Calculated properties

We ran DFT (r2SCAN) on Ni4BaP2 in No. 166 and found that its ω_p is 4.13 eV, its root-mean-square Fermi velocity is 3.31 ×10⁵ m/s, its electrical resistivity times electron MFP is 11.0 ×10⁻¹⁶ Ω m², its plasma frequency along the direction where it is lowest is 2.72 eV, its maximum plasma energy ħω_p is 4.68 eV and its product of bulk resistivity and mean free path (ρ_0λ) along the optimal axis is 9.17 ×10⁻¹⁶ Ω m². When Sc2ZrPd4Ge4 in Immm is calculated with DFT (r2SCAN), the ω_p is 3.07 eV, the root-mean-square Fermi velocity is 3.15 ×10⁵ m/s, the electrical resistivity times electron MFP is 18.5 ×10⁻¹⁶ Ω m², the plasma frequency along the direction where it is lowest is 2.52 eV, the maximum plasma energy ħω_p is 3.55 eV and the product of bulk resistivity and mean free path (ρ_0λ) along the optimal axis is 16.4 ×10⁻¹⁶ Ω m². We ran DFT (r2SCAN) on Pt3Pd3Mn2 in No. 47 and found that its ω_p is 4.05 eV, its root-mean-square Fermi velocity is 3.23 ×10⁵ m/s, its electrical resistivity times electron MFP is 11.7 ×10⁻¹⁶ Ω m², its plasma frequency along the direction where it is lowest is 2.81 eV, its maximum plasma energy ħω_p is 4.56 eV and its product of bulk resistivity and mean free path (ρ_0λ) along the optimal axis is 9.47 ×10⁻¹⁶ Ω m². We ran DFT (r2SCAN) on BaIn2Ge2 in Pnma and found that its ω_p is 1.15 eV, its root-mean-square Fermi velocity is 4.18 ×10⁵ m/s, its electrical resistivity times electron MFP is 170 ×10⁻¹⁶ Ω m², its plasma frequency along the direction where it is lowest is 0.87 eV, its maximum plasma energy ħω_p is 1.43 eV and its product of bulk resistivity and mean free path (ρ_0λ) along the optimal axis is 114 ×10⁻¹⁶ Ω m². We ran DFT (r2SCAN) on In4Pd4Sr3 in No. 217 and found that its ω_p is 2.79 eV, its root-mean-square Fermi velocity is 5.37 ×10⁵ m/s and its electrical resistivity times electron MFP is 35.6 ×10⁻¹⁶ Ω m². We ran DFT (r2SCAN) on MgCo6SbAs3 in P-6m2 and found that its ω_p is 1.45 eV, its root-mean-square Fermi velocity is 1.86 ×10⁵ m/s, its electrical resistivity times electron MFP is 49.0 ×10⁻¹⁶ Ω m², its plasma frequency along the direction where it is lowest is 0.86 eV, its maximum plasma energy ħω_p is 2.20 eV and its product of bulk resistivity and mean free path (ρ_0λ) along the optimal axis is 23.8 ×10⁻¹⁶ Ω m². We ran DFT (r2SCAN) on Rh3NiY2Ge4 in No. 115 and found that its ω_p is 3.73 eV, its root-mean-square Fermi velocity is 4.60 ×10⁵ m/s, its electrical resistivity times electron MFP is 18.1 ×10⁻¹⁶ Ω m², its plasma frequency along the direction where it is lowest is 3.24 eV, its maximum plasma energy ħω_p is 4.56 eV and its product of bulk resistivity and mean free path (ρ_0λ) along the optimal axis is 13.7 ×10⁻¹⁶ Ω m². We ran DFT (r2SCAN) on Au3V4Nb2C3 in No. 15 and found that its ω_p is 3.37 eV, its root-mean-square Fermi velocity is 2.84 ×10⁵ m/s, its electrical resistivity times electron MFP is 13.4 ×10⁻¹⁶ Ω m², its plasma frequency along the direction where it is lowest is 2.68 eV, its maximum plasma energy ħω_p is 3.66 eV and its product of bulk resistivity and mean free path (ρ_0λ) along the optimal axis is 11.5 ×10⁻¹⁶ Ω m². We ran DFT (r2SCAN) on ZnRh2Ba in No. 59 and found that its ω_p is 2.28 eV, its root-mean-square Fermi velocity is 2.33 ×10⁵ m/s, its electrical resistivity times electron MFP is 29.2 ×10⁻¹⁶ Ω m², its plasma frequency along the direction where it is lowest is 1.34 eV, its maximum plasma energy ħω_p is 2.75 eV and its product of bulk resistivity and mean free path (ρ_0λ) along the optimal axis is 19.9 ×10⁻¹⁶ Ω m². When GaCu3Ca3 in No. 12 is calculated with DFT (r2SCAN), the ω_p is 3.25 eV, the root-mean-square Fermi velocity is 3.88 ×10⁵ m/s, the electrical resistivity times electron MFP is 20.1 ×10⁻¹⁶ Ω m², the plasma frequency along the direction where it is lowest is 2.22 eV, the maximum plasma energy ħω_p is 3.85 eV and the product of bulk resistivity and mean free path (ρ_0λ) along the optimal axis is 14.7 ×10⁻¹⁶ Ω m². We ran DFT (r2SCAN) on SnCu5Y12 in No. 71 and found that its ω_p is 1.48 eV, its root-mean-square Fermi velocity is 1.76 ×10⁵ m/s, its electrical resistivity times electron MFP is 43.9 ×10⁻¹⁶ Ω m², its plasma frequency along the direction where it is lowest is 1.32 eV, its maximum plasma energy ħω_p is 1.68 eV and its product of bulk resistivity and mean free path (ρ_0λ) along the optimal axis is 35.5 ×10⁻¹⁶ Ω m². When Pd4Sr3As4 in No. 47 is calculated with DFT (r2SCAN), the ω_p is 3.23 eV, the root-mean-square Fermi velocity is 5.49 ×10⁵ m/s, the electrical resistivity times electron MFP is 27.2 ×10⁻¹⁶ Ω m², the plasma frequency along the direction where it is lowest is 2.69 eV, the maximum plasma energy ħω_p is 3.87 eV and the product of bulk resistivity and mean free path (ρ_0λ) along the optimal axis is 19.8 ×10⁻¹⁶ Ω m². We ran DFT (r2SCAN) on Al4Fe7Ge6 in No. 229 and found that its ω_p is 2.11 eV, its root-mean-square Fermi velocity is 2.66 ×10⁵ m/s, its electrical resistivity times electron MFP is 38.6 ×10⁻¹⁶ Ω m² and its degree of spin polarization of the current is 37 %. When VRhPdS4 in No. 74 is calculated with DFT (r2SCAN), the ω_p is 2.19 eV, the root-mean-square Fermi velocity is 2.15 ×10⁵ m/s, the electrical resistivity times electron MFP is 24.6 ×10⁻¹⁶ Ω m², the plasma frequency along the direction where it is lowest is 2.02 eV, the maximum plasma energy ħω_p is 2.34 eV and the product of bulk resistivity and mean free path (ρ_0λ) along the optimal axis is 23.0 ×10⁻¹⁶ Ω m². When NiScAs in No. 186 is calculated with DFT (r2SCAN), the ω_p is 1.20 eV, the root-mean-square Fermi velocity is 2.95 ×10⁵ m/s, the electrical resistivity times electron MFP is 137 ×10⁻¹⁶ Ω m², the plasma frequency along the direction where it is lowest is 0.89 eV, the maximum plasma energy ħω_p is 1.32 eV and the product of bulk resistivity and mean free path (ρ_0λ) along the optimal axis is 127 ×10⁻¹⁶ Ω m². We ran DFT (r2SCAN) on Sn3Zn2Sr3 in No. 63 and found that its ω_p is 1.14 eV, its root-mean-square Fermi velocity is 4.09 ×10⁵ m/s, its electrical resistivity times electron MFP is 179 ×10⁻¹⁶ Ω m², its plasma frequency along the direction where it is lowest is 0.87 eV, its maximum plasma energy ħω_p is 1.51 eV and its product of bulk resistivity and mean free path (ρ_0λ) along the optimal axis is 118 ×10⁻¹⁶ Ω m².